Formula  Space group  Case  Functional  Remark  Result
H_i close to the Si(110)–SiO₂ boundary  -  depth 7.5 Å in Si (interface 2), bonded to 2 Si in charge state +1 and to 1 Si in charge state -1  HSE  one site in one model; this method missed its lab check; includes rebonding  ΔQ = (Σ m_i ΔR_i²)^½ between charge states +1 and -1 5.1 amu^½ Å
amorphous InGaZnO4 of low density (5.24 g/cm³)  -  O atom (bonded to 3 Ga at 1.84 to 1.93 Å), defect-free, quenched sample 3  LAK on r2SCAN geometries  such values missed their lab check; a learned potential made the glass  C_Q (e²qQ/h) of ¹⁷O 5.45 MHz
gas-phase dissociative electron attachment e⁻ + C6F12O → i-C3F7 + CF3CF2CO⁻  -  parent molecule: perfluoro(2-methyl-3-pentanone)  B2GP-PLYP-D3(BJ)//ωB97X-D3(BJ)  not checked against measurements  0 K thermochemical limit for the reaction 1.49 eV
H₃PO₄-assisted Si-O hydrolysis step in aqueous etching of SiO₂ (modeled by the Si(OSiH₃)₂(OCH₃)-OSiH₃ cluster)  -  explicit solvation by 3 further H2O, 1 mol dm⁻³ etchant, by an associative mechanism  ωB97M-V/SMD//B3LYP-D4  this method missed its lab check  ΔG_RC relative to isolated reactants (T = 25 °C) 21.3 kJ mol⁻¹; ΔG of TS1 for Si-O bond formation at 25 °C with respect to the separate reactants 68.5 kJ mol⁻¹; G(first intermediate, adduct) − G(separated reactants) at 25 °C 68.4 kJ mol⁻¹; Gibbs free energy of the second transition state (H transfer) relative to the separated reactants at 25 °C 91.0 kJ mol⁻¹; Gibbs energy ΔG of the 2nd intermediate (addition complex) relative to the infinitely separated reactants at 25 °C 88.7 kJ mol⁻¹; TS3 free energy referenced to the free reactants (H transfer, 25 °C) 93.4 kJ mol⁻¹
TaN(100) (cubic, clean, distorted)  -  surface Ta atom (bonded to 5 N, and to Cl of the adsorbate; 0.6 Å below the adsorbate-free surface's top heavy atom; one of 2 alike) beside reacted SiH2Cl2 (split into ClH2Si (on Ta) and Cl (on Ta)), 0.65 nm⁻² coverage  r2SCAN ΔSCF on r2SCAN+rVV10 geometries  its lab check passed, but had no case like this; the thin slab distorts; the surface is metastable, as it has a lower form; the slab is probably too thin, so it may be 0.4 eV off; other products may be lower  binding energy offset of the tantalum 4f7/2 photoemission peak from the substrate's own peak -0.07 eV; initial-state component of the Ta 4f7/2 binding energy shift with respect to the substrate line -0.16 eV; final-state (screening) contribution to the Ta 4f7/2 binding energy shift from the substrate line 0.09 eV
RuO(CH2CHCH2) adsorbed on Ru(0001)  -  -  r2SCAN+rVV10//rev-vdW-DF2  the same calculation in rev-vdW-DF2 missed its lab check  reaction energy to form it from solid ruthenium and gaseous CH₄, H₂O and H₂ 2.78 eV
the gas-phase dissociative electron attachment e⁻ + SiH(OEt)3 → Si(OEt)3⁻ + H  -  -  PBE0-D3(BJ)//ωB97X-D3(BJ)  not checked against measurements  0 K thermochemical limit for the reaction 2.57 eV
amorphous In₂O₃ containing an F_i defect  -  site occupied as fluoride at defect charge -1, F shared by two In cations 2.12 and 2.14 Å away, electron chemical potential at the CBM, ½F₂ reference state  DD-PBE0  a learned potential made the glass; not checked against measurements; one site in one model; includes a lasting rearrangement of the glass  formation energy of the defect in the -1 charge state -2.81 eV
La₃Pd₄Ge₄ (lanthanum palladium germanide)  Immm  relaxed using the r2SCAN functional, a the shortest axis and c the longest  HSE06 + Boltzmann transport with a constant mean free path  not checked against measurements  transverse Lorentz-force magnetoresistance Δρ/ρ (mean over three axes, B × MFP = 100 T nm) 3.0 %; transverse Lorentz-force magnetoresistance Δρ/ρ (mean over three axes, B × MFP = 1000 T nm) 73 %; longitudinal Lorentz-force magnetoresistance Δρ/ρ_0 (three-axis mean, B × mean free path = 100 T nm) 1.1 %; longitudinal Lorentz-force magnetoresistance Δρ/ρ_0 (three-axis mean, B × mean free path = 1000 T nm) 16 %
a free-standing (011) film of 8 cation layers cut from monoclinic (P21/c) ZrO2  -  with 2 × (O replaced by 2 F) on each face per 38 Å² cell  r2SCAN+rVV10  not checked against measurements  σ_surf along the 5.13 Å cell vector (tension-positive convention) -1.11 N/m; tension-positive surface stress at right angles to the cell's 5.13 Å side 0.26 N/m; magnitude of the surface shear stress along the 5.13 Å cell edge 0.69 N/m
gas-phase negative ion formation via e⁻ + ZrF₄(AsH₃) → ZrF₃(AsH₃)⁻ + F  -  -  PBE0-D3(BJ)//ωB97X-D3(BJ)  not checked against measurements  0 K thermochemical limit for the reaction 5.85 eV
BCl₃ adsorbed on OH-terminated amorphous Al₂O₃ (7.2 OH nm⁻²)  -  intact molecule, surface coverage 0.90 nm^-2  ωB97M-V//r2SCAN+rVV10  not checked against measurements; one small patch, and a learned potential made the glass; the surface is metastable, as it has a lower form; a bond of the surface opens  adsorption energy (negative if bound) -1.99 eV
isolated neutral Be–Te atom pair  -  spin-polarized (unrestricted), lowest state found  scalar-relativistic r2SCAN  -  net unpaired electron count at an internuclear distance of 0.4 Å 0.00; net unpaired electron count at an internuclear distance of 0.45 Å 0.00; net unpaired electron count at an internuclear distance of 0.5 Å 0.00; net unpaired electron count at an internuclear distance of 0.6 Å 0.00; net unpaired electron count at an internuclear distance of 0.7 Å 0.00; net unpaired electron count at an internuclear distance of 0.8 Å 0.00
2-atom Sb cluster on α-cristobalite SiO₂(101) at 4.9 F nm⁻²  -  no chemical reaction with the support  rev-vdW-DF2  the same calculation in r2SCAN+rVV10 missed its lab check  energy of the heaped or upright form less the flat-lying form 0.05 eV
L12 Al₃Lu  Pm3̄m  J ⟂ [001] within the (110) surface plane, single crystal, Fuchs-Sondheimer-type diffuse surfaces with p = 0  r2SCAN + a Boltzmann size-effect model  not checked against measurements; its bulk resistivity comes from a calculation that missed its lab check  electrical resistivity at T = 295 K for a square cross-section interconnect line with 5 nm width 28.1 μΩ cm; electrical resistivity at T = 295 K for a square cross-section interconnect line with 10 nm width 17.9 μΩ cm; electrical resistivity at T = 295 K for a square cross-section interconnect line with 20 nm width 12.4 μΩ cm
clean TiN(100) surface  -  ordered monolayer of the alkyne C10H18 (R-C≡CH → RCC* + ½ H2, R = octyl), packing density 4.48 molecules/nm², 2 per supercell  rev-vdW-DF2  this kind of calculation missed its lab check  ML thickness (top atom of uncoated substrate to top atom of film, leaving out H) 11.3 Å